Calculated properties

compound, space group, case, method, electronic density of states near the Fermi level (within about 0.4 eV) [states/eV per atom]
trigonal HfZrN (hafnium zirconium nitride), #156, "O(N) defect, 1 of 9 replaced", DFT (PBEsol), 0.726